Crystal  System  Method  Remark  Lower limit of the common logarithm of the Ru(0001)-to-SiOCH uptake-rate ratio at 150 °C  Upper limit of log10 of the uptake rate on Ru(0001) over that on SiOCH at 150 °C
bare Ru(0001) vs. methylated amorphous SiO2 standing in for SiOCH, σ(Si-CH3) = 2.8 nm⁻², σ(OH) = 1.4 nm⁻²  initial uptake of (2,4-dimethylpentadienyl)(ethylcyclopentadienyl)ruthenium with no inhibitor, 10 Pa precursor partial pressure  transition-state theory on optB88-vdW//r2SCAN+rVV10 (no better than guessing on published processes)  r2SCAN+rVV10 missed its lab check on sticking probabilities; first steps on ideal surfaces, not a film's selectivity; one patch of a glass that a learned potential made; the limits are for a further step that takes 1 s or no time; the slab may have a lower form; this approach missed its lab check on selectivity; uptake on Ru(0001) may be too high; uptake on SiOCH may be too low  7.4  8.9